First-principles data

Task: estimate the transition-state theory on r2SCAN+rVV10 result for one adsorbed Co atom on a (111)-oriented Cu substrate compressed by 1.5% along both in-plane directions (remark: not checked against measurements; only a scale, as the barrier is under 3 kT).
Answer: single-path hopping rate in the most favourable direction at 25 °C 7.4e+11 s⁻¹, single-path hopping rate in the most favourable direction at 100 °C 9e+11 s⁻¹, single-path hopping rate in the most favourable direction at 250 °C 1.1e+12 s⁻¹ and single-path hopping rate in the most favourable direction at 400 °C 1.3e+12 s⁻¹